DFT results

With r2SCAN meta-GGA, we obtain for a P_{N}⁰ center (site 3 of 3) in Al3InN3P (Pm) (pure-element reservoirs, 32-atom supercell) a defect formation energy of 1.80 eV.

Calculations on As substituting for Ge (9-fold site) in SmRh6Ge4 (P-6m2) (1 in 12) with DFT (PBEsol) yield an a of 7.138 Å, a cell parameter along the c axis of 3.819 Å, an average distance from the dopant site to its 9 nearest neighbors of 2.493 Å and a change in average atomic volume of 0.071 %.

Calculations on MnMgTe2 (P-4m2) with DFT-LDA (remark: not the ground state) yield a net magnetic moment μ of 1.25 μ_B/atom.

With DFT (PBEsol), we obtain for the Ga2Ca3Ge2(010) surface (Immm) (11.1 Å thin film) a work function Φ of 3.58 eV.

Calculations on Sb substituting for Zn in Zn4SnGeO8 (I-4m2) (1 in 8) with HSE06 hybrid DFT (remark: doubtful: it includes the strain energy of another functional's geometry) yield a ΔE_sub of 3.28 eV.

With r²SCAN+D3(BJ), we obtain for SnGa2Y3Ge (Cm) a cell volume per atom of 23.0 Å3/atom.

Calculations on In substituting for Pd (site 1 of 3) in La2Pd4Ge3Si (P-4m2) (1 in 16) with HISS yield a density of states N(E) averaged over approximately E_F ± 0.4 eV of 0.335 states/eV per atom.

Calculations on HfTi2C2N (I4mm) with HISS yield a density of states N(E) averaged over approximately E_F ± 0.4 eV of 0.179 states/eV per atom.

Calculations on an Al_{i}⁰ center in Al2Co (P4/mmm) (24-atom cell, Al-rich growth conditions) with HSE06 hybrid DFT (remark: doubtful: it includes the strain energy of another functional's geometry) yield a defect formation energy of 1.41 eV.

With SevenNet-l3i5 (machine-learned potential), we obtain for Pd4Ag2Hg (Immm) a cell volume per atom of 16.9 Å3/atom.

Calculations on Al3PdCo2 (P4/mmm) with HSE06 hybrid DFT (remark: doubtful: it includes the strain energy of another functional's geometry) yield a formation energy from the elements of -0.62 eV per atom.

Calculations on the HgBaAsF(100) surface (P4/nmm) (8.9 Å thin film) with r2SCAN meta-GGA yield a γ_surf of 0.52 J/m².